First-principles data

Compound, Symmetry, Method, Result
Cu3Si2, R-3m, r2SCAN meta-GGA, field gradient Vzz (Si) -3.49 ×10²¹ V/m²; field gradient's asymmetry (Si) 0.00
BiHgSb, I4mm, r²SCAN+rVV10, colour CIELAB (L*) 91; colour CIELAB (a*) -3; colour CIELAB (b*) 1; colour CIELAB (C*) 3
AlGaRu4Fe2, P4/mmm, r2SCAN meta-GGA, nearest neighbours (Fe–Ru) 2.57 Å; nearest neighbours (Ru–Al) 2.57 Å; nearest neighbours (Ru–Ga) 2.58 Å
YBaNaBr6, P-31c, r²SCAN+rVV10, "electrons per atom (filled shells, Ba 5p) 6.0; band centre from the valence band top (filled shells, Ba 5p) -11.14 eV; electrons per atom (filled shells, Y 4d) 1.6; electrons per atom (filled shells, Br 4p) 5.6; band centre from the valence band top (filled shells, Br 4p) -1.01 eV"